Computed values

Task: estimate the r2SCAN + Boltzmann transport with a constant mean free path result for B4NiSc (space group No. 55) (r2SCAN structure, axes c < a < b) (remark: not checked against measurements).
Answer: transverse orbital magnetoresistance Δρ/ρ (averaged over three axes, with field times mean free path at 100 T nm) 2.6 %, transverse orbital magnetoresistance Δρ/ρ (averaged over three axes, with field times mean free path at 1000 T nm) 63 %, longitudinal orbital magnetoresistance Δρ/ρ (averaged over three axes, with field times mean free path at 100 T nm) 1.5 % and longitudinal orbital magnetoresistance Δρ/ρ (averaged over three axes, with field times mean free path at 1000 T nm) 25 %

Task: estimate the harmonic transition-state theory on rev-vdW-DF2 result for MoO(NH)(OH)_ads + H_ads → MoO(NH)_ads + H2O_ads on Mo2N(001) (β phase, Mo/N-terminated) (remark: this method missed its lab check on barriers).
Answer: log10 of the forward rate constant in s⁻¹ (200 °C, per site at unit coverages) -0.3, log10 of the forward rate constant in s⁻¹ (300 °C, per site at unit coverages) 2.1, log10 of the forward rate constant in s⁻¹ (400 °C, per site at unit coverages) 3.8 and log10 of the backward rate constant in s⁻¹ (300 °C, per site at unit coverages) 8.0